DFT results

Task: estimate the LDA result for BaCuAlSi2 [I-4m2] (+1.6% uniaxial strain along [001], other dimensions held).
Answer: lowest optical-branch frequency at the BZ center (negative for an imaginary mode) 34.39 1/cm